Computed values

With optB88-vdW//r2SCAN+rVV10, we obtain for the reaction O-H* + Hf(NEtMe)4 → O-Hf(NEtMe)3* + HNEtMe (with further changes of bonds; Hf(NEtMe)4 = tetrakis(ethylmethylamido)hafnium) on amorphous SiO2 with 4.1 OH/nm² (surface cell area 1.45 nm²) (remark: not checked against measurements; one patch of a glass that a learned potential made; other bonds change too; the slab has a lower form) a reaction energy from the separated reactants to the adsorbed products of -3.72 eV, a net reaction energy with reactants and products at infinite separation of -2.23 eV and a desorption energy of the gaseous by-product of 1.49 eV.
With rev-vdW-DF2, we obtain for the dissociation of adsorbed CCCHO into adsorbed CCCO and H on Cu(111) (remark: not checked against measurements) a ΔrE for separately adsorbed species of 0.25 eV.
With r2SCAN+rVV10//rev-vdW-DF2, we obtain for the elementary step SiClCH3* → SiCH3* + Cl* on the Si-terminated (210) surface of TiSi (cell with b < c < a) (remark: not checked against measurements) a ΔrE for separately adsorbed species of 0.21 eV.
Calculations on the reaction Al(dmap)Cl2* → Al(dmap)Cl* + Cl* on Al-terminated θ-CuAl2(001) (dmap: 1-dimethylamino-2-propoxide) with RPBE//rev-vdW-DF2 (remark: this method puts whole depositions too far uphill) yield a ΔrE for separately adsorbed species of -0.16 eV.
With RPBE//rev-vdW-DF2, we obtain for the dissociation of adsorbed CCHCH(O)CHC into adsorbed CCHCHCHC and O on Ir(111) (remark: not checked against measurements) a ΔrE for separately adsorbed species of -0.76 eV.
With RPBE//rev-vdW-DF2, we obtain for the surface reaction Al(CH3)2Cl2* + Ti(CH3)Cl2* → Ti(CH3)2Cl2* + Al(CH3)Cl2* on the Al-terminated γ-TiAl(110) surface (remark: this method puts whole depositions too far uphill; may include the slab's own magnetism) a ΔrE for separately adsorbed species of -0.20 eV.
With rev-vdW-DF2, we obtain for breakdown of SiBr2(CH3)2 already adsorbed on molybdenum (110) into SiBr2CH3* and CH3* (remark: not checked against measurements) a ΔrE for separately adsorbed species of -0.21 eV.
Calculations on the reaction P (second layer) + Si (top layer) → P (top layer) + Si (second layer) (direct exchange between the top two layers; the two bonded atoms swap places directly, with no adatom or vacancy to help) on bare Si(001)-2×1 surface (2.36 nm² supercell) with rev-vdW-DF2//r2SCAN+rVV10 (remark: not checked against measurements; a bare dimer is flat rather than buckled in some state) yield a ΔEr (product at best site found) of -0.59 eV.